DFT results

| Compound | Space group | System | Functional | Remark | Result |
|---|---|---|---|---|---|
| Ca3AuIn3Ge2 | P-62m | (10-10) surface, 6.3 Å film | r²SCAN+SOC | - | work function φ 3.5 eV |
| Ta5Mo3 | P4/mmm | neutral Ta vacancy (site 3 of 3), 32-atom cell | rMS-RPBEl | - | electronic density of states near the Fermi level (within about 0.4 eV) 0.948 states/eV per atom |
| orthorhombic Ga$_2$BP$_2$Sb | F222, #22 | - | MACE-MPA-0 (machine-learned potential) | doubtful: it relaxed to a cell whose proportions differ from the given one's by over 8% | volume 19 A^3/atom |
| rhombohedral SrNiCu$_2$ | R3m, #160 | - | PET-OMat-S (machine-learned potential) | - | formation energy from the elements -0.1 eV/atom |
| tetragonal ScCu$_4$P$_2$ | P4$_2$/mnm, #136 | point defect Sc$_\text{Cu}$[0], 28 atoms/cell | r2SCAN | - | electronic density of states near the Fermi level (within about 0.4 eV) 0.263 states/eV per atom |
| (11$\bar{2}$0) rhombohedral SrMgPd$_4$Sn$_2$ surface | R$\bar{3}$m, #166 | film thickness 11.3 Å | r2SCAN | - | calculated energy band gap 0.0 eV |
| tetragonal Sr$_2$MgAu$_4$Si$_3$ | P$\bar{4}$m2, #115 | point defect Ge$_\text{Si}$ (4-fold site), sublattice concentration 1/12 | MACE-MPA-0 (machine-learned potential) | - | substitutional energy -0.2 eV |
| Mg3ZnTe4 | Cm | - | TASK | - | m$_h$* (harmonic average over directions) 0.513 m_0 |
| (11$\bar{2}$0) trigonal Nb$_2$C surface | P$\bar{3}$m1, #164 | film thickness 6.2 Å | r2SCAN | - | electronic density of states near the Fermi level (within about 0.2 eV) 0.810 states/eV per atom |
| tetragonal WRh | P4/mmm, #123 | - | LDA | doubtful: it includes the strain energy of another functional's geometry | formation energy from the elements -0.2 eV/atom |
| triclinic Sb$_2$Te$_2$SeS | P$\bar{1}$, #2 | - | PET-OMAD-S+D3(BJ) (machine-learned potential) | - | elastic Debye temperature θ$_D$ 168.2 K |
| (110) cubic PaO$_2$ surface | Fm$\bar{3}$m, #225 | film thickness 7.6 Å | r²SCAN+SOC | - | electronic density of states near the Fermi level (within about 0.2 eV) 1.194 states/eV per atom |